Crystal  Symmetry  Method  Remark  Result
DyUO4  Fd-3m  HSE06  4f levels left out  calculated smallest valence-to-conduction band separation at the same k-point 2.65 eV
GaGeS2  P-3m1  HSE06  -  calculated smallest valence-to-conduction band separation at the same k-point 1.13 eV; calculated fundamental gap including spin–orbit effects 0.74 eV